Computed values

| compound | symmetry | method | length of lattice vector a [angstrom] | cell parameter along the b axis [angstrom] | c lattice constant [angstrom] | theoretical density [g/cm³] | average nearest-neighbor distance [angstrom] |
|---|---|---|---|---|---|---|---|
| Hf2Ti2CN3 | Pmm2 | PBE | 3.140 | 4.464 | 6.262 | 9.586 | 2.186 |